{"formula": "HfTaSe4", "sg": "No. 10", "xc": "r²SCAN+rVV10", "computed bandgap [eV]": 0.00}
{"formula": "MnCuAsBr", "sg": "No. 156", "case": "at 4 GPa", "xc": "DFT (LDA)", "computed bandgap [eV]": 0.00}
{"formula": "PtNi3", "sg": "No. 47", "case": "+1.6% uniaxial strain along [010]", "xc": "DFT (PBE)", "computed bandgap [eV]": 0.00}
{"formula": "SiGeN2O", "sg": "No. 4", "xc": "HSE06@PBE", "computed bandgap [eV]": 5.45}